Calculated properties

Q: What does LAK + Boltzmann transport with a constant relaxation time give for Zr2Ni3Si4 [Cmce] (r2SCAN structure, axes a < c < b) (remark: the same calculation in r2SCAN missed its lab check on Hall coefficients for a constant mean free path; a component's sign depends on the scattering that is assumed; so anisotropic that a polycrystal's value can lie far from the mean)?
A: The initial slope dρ_H/dB of the ordinary Hall resistivity for B ∥ a at 295 K (negative if electron-like) is 15.8 ×10⁻¹⁰ m³/C, the initial slope dρ_H/dB of the ordinary Hall resistivity for B ∥ b at 295 K (negative if electron-like) is 3.58 ×10⁻¹⁰ m³/C, the low-field ordinary Hall coefficient RH at 295 K for B ∥ c is 1.32 ×10⁻¹⁰ m³/C and the direction-averaged ordinary low-field Hall coefficient RH at 295 K (negative for electrons) is 6.90 ×10⁻¹⁰ m³/C.

Task: estimate the r2SCAN + Boltzmann transport with a constant mean free path result for Li2IrGa [F-43m] (after r2SCAN structural relaxation) (remark: this method missed its lab check; the mean Hall coefficient's sign depends on the scattering that is assumed; the bands' parts of the mean Hall coefficient nearly cancel, so unequal scattering could change even its sign).
Answer: ordinary low-field Hall coefficient RH at 295 K (negative for electrons) -0.456 ×10⁻¹⁰ m³/C

Task: estimate the r2SCAN + Boltzmann transport with a constant relaxation time result for CrB-type ZrAl [Cmcm] (geometry optimized at the r²SCAN level, axis convention a < c < b) (remark: this method missed its lab check on Hall coefficients for a constant mean free path; so anisotropic that a polycrystal's value can lie far from the mean).
Answer: initial slope dρ_H/dB of the ordinary Hall resistivity for B ∥ a at 295 K (negative if electron-like) 11.7 ×10⁻¹⁰ m³/C, initial slope dρ_H/dB of the ordinary Hall resistivity for B ∥ b at 295 K (negative if electron-like) 0.530 ×10⁻¹⁰ m³/C, low-field ordinary Hall coefficient RH at 295 K for B ∥ c 0.742 ×10⁻¹⁰ m³/C and direction-averaged ordinary low-field Hall coefficient RH at 295 K (negative for electrons) 4.31 ×10⁻¹⁰ m³/C

Task: estimate the HSE06 + Boltzmann transport with a constant mean free path result for Ti2AlC MAX phase [P6_3/mmc] (after r2SCAN structural relaxation) (remark: the same calculation in r2SCAN missed its lab check; so anisotropic that a polycrystal's value can lie far from the mean).
Answer: initial slope dρ_H/dB of the ordinary Hall resistivity for B ∥ a at 295 K (negative if electron-like) -3.25 ×10⁻¹⁰ m³/C, low-field ordinary Hall coefficient RH at 295 K for B ∥ c 2.17 ×10⁻¹⁰ m³/C and direction-averaged ordinary low-field Hall coefficient RH at 295 K (negative for electrons) -1.44 ×10⁻¹⁰ m³/C

Task: estimate the PBEsol + Boltzmann transport with a constant relaxation time result for Zr5SiSb3 [P63/mcm] (r2SCAN structure) (remark: the same calculation in r2SCAN missed its lab check on Hall coefficients for a constant mean free path).
Answer: initial slope dρ_H/dB of the ordinary Hall resistivity for B ∥ a at 295 K (negative if electron-like) -24.7 ×10⁻¹⁰ m³/C, low-field ordinary Hall coefficient RH at 295 K for B ∥ c -15.1 ×10⁻¹⁰ m³/C and direction-averaged ordinary low-field Hall coefficient RH at 295 K (negative for electrons) -21.5 ×10⁻¹⁰ m³/C

Q: What does PBEsol + Boltzmann transport with a constant mean free path give for NbPS [Immm] (relaxed using the r2SCAN functional, a the shortest axis and c the longest) (remark: the same calculation in r2SCAN missed its lab check; so anisotropic that a polycrystal's value can lie far from the mean)?
A: The initial slope dρ_H/dB of the ordinary Hall resistivity for B ∥ a at 295 K (negative if electron-like) is -1.86 ×10⁻¹⁰ m³/C, the initial slope dρ_H/dB of the ordinary Hall resistivity for B ∥ b at 295 K (negative if electron-like) is -16.3 ×10⁻¹⁰ m³/C, the low-field ordinary Hall coefficient RH at 295 K for B ∥ c is -2.31 ×10⁻¹⁰ m³/C and the direction-averaged ordinary low-field Hall coefficient RH at 295 K (negative for electrons) is -6.81 ×10⁻¹⁰ m³/C.

Q: What does LAK + Boltzmann transport with a constant mean free path give for PdAsS [P213] (r2SCAN structure) (remark: the same calculation in r2SCAN missed its lab check; the mean Hall coefficient's sign depends on the scattering that is assumed)?
A: The ordinary low-field Hall coefficient RH at 295 K (negative for electrons) is 6.28 ×10⁻¹⁰ m³/C.

Q: What does HSE06 + Boltzmann transport with a constant mean free path give for CaZn2 [P6_3/mmc] (after r2SCAN structural relaxation) (remark: the same calculation in r2SCAN missed its lab check)?
A: The initial slope dρ_H/dB of the ordinary Hall resistivity for B ∥ a at 295 K (negative if electron-like) is 2.80 ×10⁻¹⁰ m³/C, the low-field ordinary Hall coefficient RH at 295 K for B ∥ c is 1.08 ×10⁻¹⁰ m³/C and the direction-averaged ordinary low-field Hall coefficient RH at 295 K (negative for electrons) is 2.23 ×10⁻¹⁰ m³/C.

Q: What does PBEsol + Boltzmann transport with a constant mean free path give for Zr3O [R-3c] (after r2SCAN structural relaxation) (remark: the same calculation in r2SCAN missed its lab check; a component's sign depends on the scattering that is assumed; so anisotropic that a polycrystal's value can lie far from the mean)?
A: The initial slope dρ_H/dB of the ordinary Hall resistivity for B ∥ a at 295 K (negative if electron-like) is -8.76 ×10⁻¹⁰ m³/C, the low-field ordinary Hall coefficient RH at 295 K for B ∥ c is -4.49 ×10⁻¹⁰ m³/C and the direction-averaged ordinary low-field Hall coefficient RH at 295 K (negative for electrons) is -7.34 ×10⁻¹⁰ m³/C.

Task: estimate the PBEsol + Boltzmann transport with a constant relaxation time result for full-Heusler Ni2NbGa (after r2SCAN structural relaxation) (remark: the same calculation in r2SCAN missed its lab check on Hall coefficients for a constant mean free path; the lattice has imaginary phonons at 295 K in one or more functionals).
Answer: ordinary low-field Hall coefficient RH at 295 K (negative for electrons) 1.66 ×10⁻¹⁰ m³/C

Q: What does HSE06 + Boltzmann transport with a constant relaxation time give for Hf3AlN [Cmcm] (r2SCAN structure, axes a < c < b) (remark: the same calculation in r2SCAN missed its lab check on Hall coefficients for a constant mean free path; so anisotropic that a polycrystal's value can lie far from the mean)?
A: The initial slope dρ_H/dB of the ordinary Hall resistivity for B ∥ a at 295 K (negative if electron-like) is 17.1 ×10⁻¹⁰ m³/C, the initial slope dρ_H/dB of the ordinary Hall resistivity for B ∥ b at 295 K (negative if electron-like) is 0.577 ×10⁻¹⁰ m³/C, the low-field ordinary Hall coefficient RH at 295 K for B ∥ c is -2.63 ×10⁻¹⁰ m³/C and the direction-averaged ordinary low-field Hall coefficient RH at 295 K (negative for electrons) is 5.02 ×10⁻¹⁰ m³/C.

Task: estimate the r2SCAN + Boltzmann transport with a constant relaxation time result for MgAg2In [Fm-3m] (after r2SCAN structural relaxation) (remark: this method missed its lab check on Hall coefficients for a constant mean free path; the lattice has imaginary phonons at 295 K in one or more functionals).
Answer: ordinary low-field Hall coefficient RH at 295 K (negative for electrons) 1.56 ×10⁻¹⁰ m³/C

Q: What does r2SCAN + Boltzmann transport with a constant relaxation time give for ScAlGe [Cmcm] (geometry optimized at the r²SCAN level, axis convention a < c < b) (remark: this method missed its lab check on Hall coefficients for a constant mean free path; a component's sign depends on the scattering that is assumed)?
A: The initial slope dρ_H/dB of the ordinary Hall resistivity for B ∥ a at 295 K (negative if electron-like) is -0.407 ×10⁻¹⁰ m³/C, the initial slope dρ_H/dB of the ordinary Hall resistivity for B ∥ b at 295 K (negative if electron-like) is -3.00 ×10⁻¹⁰ m³/C, the low-field ordinary Hall coefficient RH at 295 K for B ∥ c is 6.02 ×10⁻¹⁰ m³/C and the direction-averaged ordinary low-field Hall coefficient RH at 295 K (negative for electrons) is 0.872 ×10⁻¹⁰ m³/C.

Q: What does r2SCAN with spin–orbit coupling + Boltzmann transport with a constant relaxation time give for RbTe6 [C2/c] (r2SCAN structure, axes b < a < c) (remark: the same calculation in r2SCAN missed its lab check on Hall coefficients for a constant mean free path; without dispersion, so weakly bound layers or chains may lie too far apart; so anisotropic that a polycrystal's value can lie far from the mean; numerically unsure, as it hardly conducts in one direction)?
A: The direction-averaged ordinary low-field Hall coefficient RH at 295 K (negative for electrons) is -16.7 ×10⁻¹⁰ m³/C.

Q: What does PBEsol + Boltzmann transport with a constant relaxation time give for CaBe2Ge2-type YIr2Si2 (after r2SCAN structural relaxation) (remark: the same calculation in r2SCAN missed its lab check on Hall coefficients for a constant mean free path; so anisotropic that a polycrystal's value can lie far from the mean)?
A: The initial slope dρ_H/dB of the ordinary Hall resistivity for B ∥ a at 295 K (negative if electron-like) is 4.72 ×10⁻¹⁰ m³/C, the low-field ordinary Hall coefficient RH at 295 K for B ∥ c is -1.06 ×10⁻¹⁰ m³/C and the direction-averaged ordinary low-field Hall coefficient RH at 295 K (negative for electrons) is 2.80 ×10⁻¹⁰ m³/C.

Task: estimate the HSE06 + Boltzmann transport with a constant mean free path result for Pd8In2Se [P4/mmm] (after r2SCAN structural relaxation) (remark: the same calculation in r2SCAN missed its lab check).
Answer: initial slope dρ_H/dB of the ordinary Hall resistivity for B ∥ a at 295 K (negative if electron-like) 4.90 ×10⁻¹⁰ m³/C, low-field ordinary Hall coefficient RH at 295 K for B ∥ c 3.37 ×10⁻¹⁰ m³/C and direction-averaged ordinary low-field Hall coefficient RH at 295 K (negative for electrons) 4.39 ×10⁻¹⁰ m³/C

Q: What does r2SCAN with spin–orbit coupling + Boltzmann transport with a constant mean free path give for beta-ZrNiH [Cmcm] (geometry optimized at the r²SCAN level, axis convention a < c < b) (remark: the same calculation in r2SCAN missed its lab check; so anisotropic that a polycrystal's value can lie far from the mean)?
A: The initial slope dρ_H/dB of the ordinary Hall resistivity for B ∥ a at 295 K (negative if electron-like) is -0.665 ×10⁻¹⁰ m³/C, the initial slope dρ_H/dB of the ordinary Hall resistivity for B ∥ b at 295 K (negative if electron-like) is 0.188 ×10⁻¹⁰ m³/C, the low-field ordinary Hall coefficient RH at 295 K for B ∥ c is 1.97 ×10⁻¹⁰ m³/C and the direction-averaged ordinary low-field Hall coefficient RH at 295 K (negative for electrons) is 0.497 ×10⁻¹⁰ m³/C.

Task: estimate the r2SCAN with spin–orbit coupling + Boltzmann transport with a constant mean free path result for BaNiSn3 [I4mm] (after r2SCAN structural relaxation) (remark: the same calculation in r2SCAN missed its lab check).
Answer: initial slope dρ_H/dB of the ordinary Hall resistivity for B ∥ a at 295 K (negative if electron-like) 0.814 ×10⁻¹⁰ m³/C, low-field ordinary Hall coefficient RH at 295 K for B ∥ c 2.33 ×10⁻¹⁰ m³/C and direction-averaged ordinary low-field Hall coefficient RH at 295 K (negative for electrons) 1.32 ×10⁻¹⁰ m³/C

Q: What does HSE06 + Boltzmann transport with a constant relaxation time give for LiRuIn2 [Fm-3m] (after r2SCAN structural relaxation) (remark: the same calculation in r2SCAN missed its lab check on Hall coefficients for a constant mean free path; the mean Hall coefficient's sign depends on the scattering that is assumed)?
A: The ordinary low-field Hall coefficient RH at 295 K (negative for electrons) is 0.642 ×10⁻¹⁰ m³/C.

Q: What does PBEsol + Boltzmann transport with a constant relaxation time give for ZrCuSn [Pnma] (r²SCAN meta-GGA geometry, axes labelled c, a, b from longest to shortest) (remark: the same calculation in r2SCAN missed its lab check on Hall coefficients for a constant mean free path; so anisotropic that a polycrystal's value can lie far from the mean)?
A: The initial slope dρ_H/dB of the ordinary Hall resistivity for B ∥ a at 295 K (negative if electron-like) is 15.7 ×10⁻¹⁰ m³/C, the initial slope dρ_H/dB of the ordinary Hall resistivity for B ∥ b at 295 K (negative if electron-like) is 3.34 ×10⁻¹⁰ m³/C, the low-field ordinary Hall coefficient RH at 295 K for B ∥ c is -1.28 ×10⁻¹⁰ m³/C and the direction-averaged ordinary low-field Hall coefficient RH at 295 K (negative for electrons) is 5.93 ×10⁻¹⁰ m³/C.

Q: What does PBEsol + Boltzmann transport with a constant relaxation time give for Lu6Ni2Sn [Immm] (relaxed using the r2SCAN functional, a the shortest axis and c the longest) (remark: the same calculation in r2SCAN missed its lab check on Hall coefficients for a constant mean free path)?
A: The initial slope dρ_H/dB of the ordinary Hall resistivity for B ∥ a at 295 K (negative if electron-like) is 1.42 ×10⁻¹⁰ m³/C, the initial slope dρ_H/dB of the ordinary Hall resistivity for B ∥ b at 295 K (negative if electron-like) is -2.02 ×10⁻¹⁰ m³/C, the low-field ordinary Hall coefficient RH at 295 K for B ∥ c is -2.28 ×10⁻¹⁰ m³/C and the direction-averaged ordinary low-field Hall coefficient RH at 295 K (negative for electrons) is -0.962 ×10⁻¹⁰ m³/C.

Q: What does r2SCAN + Boltzmann transport with a constant mean free path give for famatinite Cu3SbS4 (after r2SCAN structural relaxation) (remark: this method missed its lab check; it has a gap, or nearly one, in some functional, so may be no metal; the mean Hall coefficient's sign depends on the scattering that is assumed; the bands' parts of the mean Hall coefficient nearly cancel, so unequal scattering could change even its sign)?
A: The initial slope dρ_H/dB of the ordinary Hall resistivity for B ∥ a at 295 K (negative if electron-like) is 28.8 ×10⁻¹⁰ m³/C, the low-field ordinary Hall coefficient RH at 295 K for B ∥ c is -3.09 ×10⁻¹⁰ m³/C and the direction-averaged ordinary low-field Hall coefficient RH at 295 K (negative for electrons) is 18.2 ×10⁻¹⁰ m³/C.

Task: estimate the PBEsol + Boltzmann transport with a constant mean free path result for Ta3S2 [Aem2] (r2SCAN cell and atomic positions, with b > a > c) (remark: the same calculation in r2SCAN missed its lab check; its Fermi surface is small, so slight doping could change this greatly; so anisotropic that a polycrystal's value can lie far from the mean).
Answer: initial slope dρ_H/dB of the ordinary Hall resistivity for B ∥ a at 295 K (negative if electron-like) 214 ×10⁻¹⁰ m³/C, initial slope dρ_H/dB of the ordinary Hall resistivity for B ∥ b at 295 K (negative if electron-like) 12.2 ×10⁻¹⁰ m³/C, low-field ordinary Hall coefficient RH at 295 K for B ∥ c -168 ×10⁻¹⁰ m³/C and direction-averaged ordinary low-field Hall coefficient RH at 295 K (negative for electrons) 19.3 ×10⁻¹⁰ m³/C

Q: What does r2SCAN + Boltzmann transport with a constant relaxation time give for Y4Co3Ga16 [P4/mmm] (after r2SCAN structural relaxation) (remark: this method missed its lab check on Hall coefficients for a constant mean free path; so anisotropic that a polycrystal's value can lie far from the mean)?
A: The initial slope dρ_H/dB of the ordinary Hall resistivity for B ∥ a at 295 K (negative if electron-like) is -14.1 ×10⁻¹⁰ m³/C, the low-field ordinary Hall coefficient RH at 295 K for B ∥ c is 2.41 ×10⁻¹⁰ m³/C and the direction-averaged ordinary low-field Hall coefficient RH at 295 K (negative for electrons) is -8.59 ×10⁻¹⁰ m³/C.